Computed values

- Pt₅PbSi (space group P4/mmm, No. 123), (001) surface: DFT (r2SCAN) adsorption energy of H by r2SCAN -0.67 eV, adsorption energy of O by r2SCAN 1.44 eV, adsorption energy of H less that of O by r2SCAN -2.12 eV
- PuAl2Ge (space group P4/mmm): DFT (r2SCAN) density 8.10 g/cm³, energy above competing phases 23 meV/atom, cohesive energy 4.00 eV/atom, states at Fermi level 0.42 per eV per atom
- Ta₃Al (space group Pm3̄n, No. 223), (100) surface: DFT (r2SCAN) (remark: on (100), with the saddle 0.77 eV below the gas) barrier to splitting gaseous H2O in r2SCAN 0.00 eV
- Ba₃Zn₅In₂O₁₁ (space group F4̄3m, No. 216), (111) surface: DFT (r2SCAN) (remark: may be polar) surface energy 1.16 J/m2
- ordered Mg₀.₅Hg₀.₂₅Cd₀.₂₅Te (space group I4̄2m, No. 121): G0W0 with spin-orbit coupling calculated band gap 1.95 eV
- KTl₃Se₂ (space group C2/m, No. 12), (101) surface: r2SCAN+rVV10 surface energy 0.25 J/m2
- Mn₆Rh₅Ga (space group Cmmm, No. 65): DFT (r2SCAN) energy of the cheapest swap of two unlike atoms 0.03 eV
- SrSc₂Te₄ (space group Pnma, No. 62): hybrid DFT (HSE06) calculated least direct gap 1.08 eV, calculated band gap with spin-orbit coupling 0.84 eV